Computed values

[RPBE-D3//r²SCAN+rVV10] EtOH adsorbed on α-cristobalite SiO2(101) with 4.9 single silanols per nm², coverage 0.61 × 10¹⁴ cm⁻², molecular state (remark: the same calculation in r2SCAN+rVV10 missed its lab check): Ead (negative values indicate attraction to the surface) = -0.72 eV
[RPA@PBEsol//r²SCAN+rVV10] clean (0001) surface of ruthenium with adsorbed chlorotrimethylsilane, coverage 0.99 × 10¹⁴ cm⁻², molecular state (remark: not checked against measurements; at best metastable, as a reacted form is lower in r2SCAN+rVV10): Ead (negative values indicate attraction to the surface) = -0.52 eV
[RPA+rSE@PBEsol//r²SCAN+rVV10] H2S on the Si(100)-(2×1):H surface, one H on every dimer atom, coverage 0.85 × 10¹⁴ cm⁻², molecular state (remark: not checked against measurements): Ead (negative values indicate attraction to the surface) = -0.21 eV
[rev-vdW-DF2//r²SCAN+rVV10] AlEt3 adsorbed on amorphous HfO2 with 6.7 OH per nm², coverage 0.84 × 10¹⁴ cm⁻², molecular state (remark: not checked against measurements; one small patch, and a learned potential made the glass; counts from the monomer, though the vapour can be largely dimers): Ead (negative values indicate attraction to the surface) = -1.66 eV
[rev-vdW-DF2//r²SCAN+rVV10] SnH4/hydroxylated α-Al2O3(0001), bridging OH density 15.3 nm⁻², coverage 0.73 × 10¹⁴ cm⁻², molecular state (remark: not checked against measurements): Ead (negative values indicate attraction to the surface) = -0.34 eV